First-principles data

| Formula | Symmetry | Method | Bulk modulus [GPa] |
|---|---|---|---|
| Na2Pb2Ge2O7 | P-3 | DFT-r2SCAN | 49 |